First-principles data

Compound	System	Theory	Remark	ΔE_ads (negative means binding) [eV]
CH2F2-adsorbed α-cristobalite SiO2 (101) surface, 4.9 single silanol groups/nm²	coverage 0.61 per nm², intact	RPBE-D3//r²SCAN+rVV10	the same calculation in r2SCAN+rVV10 missed its lab check	-0.26